Formula; Space group; Case; Theory; Remark; Result
rhombohedral AlLaO₃; R3̄c, #167; (Mg_Al–N_O) defect complex; HSE06; "Mg_Al–N_O(+1) is lower with its parts further apart; Mg_Al–N_O(0) is lower with its parts further apart"; "metastable donor level (+/0) above E_v 1.60 eV; metastable donor level (+/0) below E_c 3.86 eV"
alpha-quartz GeO2; P3121; F on O's site next to P on Ge's site; r2SCAN; F_O–P_Ge(0) has rearranged away from the named sites; metastable donor level (+/0) above E_v 2.19 eV
β-Ga2O3; C2/m; Hf on Ga's site next to a vacancy of O; r2SCAN; Hf_Ga–v_O(+2) is lower with its parts further apart; metastable double donor level (2+/+) above E_v 0.97 eV
theta-Al₂O₃; -; (v_O–v_O) defect complex; HSE06; "v_O–v_O(+4) is lower with its parts further apart; v_O–v_O(+4) may not be converged; v_O–v_O(+3) is lower with its parts further apart"; "metastable transition level (4+/3+) above E_v 2.95 eV; metastable transition level (4+/3+) below E_c 3.62 eV"
low quartz (O₂Si); -; (F_O–N_O) defect complex; r2SCAN; "F_O–N_O(0) is lower with its parts further apart; F_O–N_O(-1) is lower with its parts further apart"; metastable acceptor level (0/−) above E_v 6.24 eV
monoclinic O₂Zr; P2₁/c, #14; (N_O–Sr_Zr) defect complex; HSE06; N_O–Sr_Zr(0) is lower with its parts further apart; "metastable donor level (+/0) above E_v 1.96 eV; metastable donor level (+/0) below E_c 3.33 eV"
m-HfO₂; -; (Ba_Hf–C_O) defect complex; HSE06; "the host may rearrange around Ba_Hf–C_O(+4); Ba_Hf–C_O(+4) may not be converged"; "metastable transition level (5+/4+) above E_v 0.22 eV; metastable transition level (5+/4+) below E_c 5.50 eV; metastable transition level (4+/3+) above E_v 3.10 eV; metastable transition level (4+/3+) below E_c 2.62 eV"